Simulation summary

| crystal | case | method | remark | charge state of lowest formation energy for E_F from E_v to E_c of 4H-SiC [e] |
|---|---|---|---|---|
| interstitial C near the interface of SiO2 on the polar faces of 4H-SiC | 0.9 Å into the amorphous SiO2 from interface 2, the C face, (000-1), of 4H-SiC against SiO2, bonded to 2 O + 1 Si at charge +1, bonded to 2 O + 2 Si at charge -2 | TASK | one site in one model; shallow levels aren't counted; includes a wider rearrangement of the stack | 0.00 |